Simulation summary

amorphous indium-gallium oxide (1:2 In:Ga), In atom (bonded to 5 O; 3.40 Å from the defect) at interstitial H (charge -1; as a hydroxyl; nearest metals Ga at 2.5 Å, Ga at 2.6 Å, In at 2.9 Å, In at 3.1 Å and Ga at 3.3 Å) by r²SCAN (remark: not checked against measurements; a learned potential made the glass; it may ionize in a larger cell; metals trap two of the electrons, and in HSE06 such forms are almost never as stable as charge +1; without the cell's charged background, about 0.2 eV higher per unit of positive charge; with the core hole its sign may differ) => In 1s binding energy shift without final-state effects, relative to the In average in the defect-free film 0.07 eV, initial-state indium 1s core-electron binding energy minus that of the same atom without the defect 0.12 eV
bare h-La2O3(0001), surface O atom (bonded to H and 3 La; 0.4 Å above the adsorbate-free surface's top heavy atom) beside reacted acetylacetone (enol) (split into C5H7O2 (on La) and H (on O)), coverage 0.83 per nm² by r2SCAN on r2SCAN+rVV10 geometries (remark: other products may be lower) => O Bader charge (ground state) -1.39 e
the transition state of the gas-phase ligand exchange MoF6 + In(CH3)3 → Mo(CH3)F5 + In(CH3)2F, singlet path by ωB97X-V => breaking Mo–F bond length 1.91 Å, MBO(Mo–F) for the breaking bond 0.70, breaking In–C bond length 2.26 Å, MBO(In–C) for the breaking bond 0.67, forming Mo–C bond length 2.94 Å, Mayer bond order (MBO) of the Mo–C bond being formed 0.42
Mo (No. 229), Cu_Mo-N_i pair, 108-site supercell, 2.49 Å apart, sharing 2 host neighbours, N beside 5 Mo by r²SCAN (remark: not checked against measurements; the interaction reaches far, so further shells and periodic images may matter) => binding energy (positive for attraction) 0.091 eV
hydroxylated α-Al2O3(0001), with 15.3 bridging OH per nm², reaction O-H* + (O)2HfCl2* → (O)3HfCl* + HCl (later ligand exchange; following O-H* + HfCl4 → O-HfCl3* + HCl and then O-H* + O-HfCl3* → (O)2HfCl2* + HCl; the grafted Hf is bonded to two O and one OH of the surface), 1.37 nm² cell by r2SCAN+rVV10 (remark: may be largely strain) => ZPE(separated products) − ZPE(initial state) -0.17 eV
GaP:S (F-43m, [S] = 1.5×10²¹ cm⁻³, 6.25% of the P sublattice), periodic array of neutral dopants, at the undoped r2SCAN lattice, no spin-orbit coupling by LAK on r2SCAN geometries (remark: not checked against measurements) => ΔEC on doping, lowest sublevel of the split edge -0.097 eV, spectral weight of the lowest level of the split conduction band edge 85 %, change in energy on doping of the second-lowest level arising from the conduction band edge splitting 0.267 eV, spectral weight of the second-lowest CBM-derived level 13 %
Ta2C (No. 164), interstitial Nb by RPBE on r2SCAN geometries (remark: not checked against measurements; a lower, disordered structure isn't counted) => E_sol(Nb) vs. bulk Nb 8.14 eV
amorphous SiO2 with 4.1 OH per nm², band of the symmetric Si-O stretch of OH bonded to Si (one mode per cell) at the reacting site before the step O-H* + (O)2Hf(C5H5)(NMe2)* → (O)3Hf(C5H5)* + HNMe2 (earlier: HfCp(NMe2)3 binds at O-H and loses NMe2 as HNMe2, then the grafted group loses NMe2 as HNMe2 to another O-H), 1.5 nm² cell by GGA-PBEsol (remark: one small patch, and a learned potential made the glass) => avg. bond length (stretching bonds) 1.640 Å
cubic Y2O3, migration of the Ca interstitial, path: the lowest for long-range travel, charge +2 by r²SCAN (remark: a rival form or path lies close; it may have changed its form; not checked against measurements) => lowest migration barrier over all orientations under +2% biaxial strain in the (001) plane 1.188 eV
reaction Rh(C2H4)2(acac)* → Rh(CH3C(O)CHC(CH2)O)(C2H4)2* + H* on Rh(211) precovered with 5.6 Al per nm², 1.78 nm² cell, acac: acetylacetonate by r2SCAN+rVV10//rev-vdW-DF2 (remark: the same calculation in rev-vdW-DF2 missed its lab check on clean surfaces' barriers; the slab's lower magnetic state isn't used; it binds differently on the clean surface) => change in apparent activation energy relative to the clean surface, both measured from the gas phase 0.11 eV
ZnO (P63mc) with P on 6.25% of the Zn sites (2.6×10²¹ cm⁻³), periodic array of neutral dopants, at the undoped r2SCAN lattice, site symmetry m, no spin-orbit coupling by TASK on r2SCAN geometries (remark: not checked against measurements) => spectral weight of the unfolded band at the Fermi surface 70 %, site-projected band weight on P (Fermi surface) 4.5 %, contribution of the replaced host atom to the band at the Fermi surface before doping 2.7 %
β-Ga2O3, Si on the Ga site complexed with Ti on the Ga site, charge +1, spin 1/2, on the Ga site with 4 O at a mean 1.84 Å and the Ga site with 6 O at a mean 2.00 Å, about Cs symmetry, nucleus: O with 2 Ga at 1.85 Å and 1 Ti at 1.96 Å, 1.96 Å from the atom with the most spin by HSE => smallest-magnitude principal value of the ¹⁷O hyperfine tensor 3.05 MHz, intermediate-magnitude principal value of the ¹⁷O hyperfine tensor 4.03 MHz, principal component of A(¹⁷O) with the largest absolute value 5.15 MHz, core-polarization contribution to the ¹⁷O isotropic hyperfine coupling constant -1.50 MHz